AlFeRu2 (Fm-3m), -1.6% isotropic strain within the (110) plane by LDA (remark: not the ground state) → orbital moment m_orb of the most strongly magnetic element 0.077 μ_B, E_strain 10.43 meV per atom, avg. in-plane stress (+ = tension) -8.658 GPa